{"formula": "adsorbate-free Rh (111) facet", "case": "C atom (bonded to 3 H and C; one of 3 alike) of intact adsorbed tBuNH2, adsorbed at a surface density of 1.01 × 10¹⁴ per cm²", "xc": "PBEsol ΔSCF on r2SCAN+rVV10 geometries", "remark": "its lab check passed, but had no case like this", "BE(C 1s) relative to the Fermi edge with single-line experimental calibration [eV]": 284.43}
{"formula": "adsorbate-free Pt (111) facet", "case": "C atom (in C3NiO3; bonded to O and Ni, and to Pt of the surface; one of 2 alike) of the adsorbed product of the step Ni(CO)4 → Ni(CO)3* + CO*, adsorbed at a surface density of 0.94 × 10¹⁴ per cm²", "xc": "r2SCAN ΔSCF on r2SCAN+rVV10 geometries", "remark": "its lab check passed, but had no case like this; the program warned about the relaxation's electronic state; the product may have lower forms", "BE(C 1s) relative to the Fermi edge with single-line experimental calibration [eV]": 285.93}
{"formula": "bare cubic TaN(100), distorted", "case": "C atom (bonded to 3 H and C; one of 8 alike) of intact adsorbed Ti(OiPr)4, coverage 0.65 per nm²", "xc": "r2SCAN ΔSCF on r2SCAN+rVV10 geometries", "remark": "its lab check passed, but had no case like this; the thin slab distorts; the surface is metastable, as it has a lower form; the slab is probably too thin, so it may be 0.4 eV off; the hole is probably overscreened in this small cell", "BE(C 1s) relative to the Fermi edge with single-line experimental calibration [eV]": 285.81}
{"formula": "α-cristobalite SiO2(101) surface with 4.9 single silanol groups per nm²", "case": "C atom (bonded to H, O and 2 C; one of 4 alike) of intact adsorbed Zr(OiPr)4, adsorbed at a surface density of 0.61 × 10¹⁴ per cm²", "xc": "HSE06 ΔSCF on r2SCAN+rVV10 geometries", "remark": "its lab check passed, but had no case like this; at best metastable, as a reacted form is lower", "C 1s binding energy (referenced to the vacuum level of the adsorbate-free surface, calibrated to one measured line) [eV]": 291.42}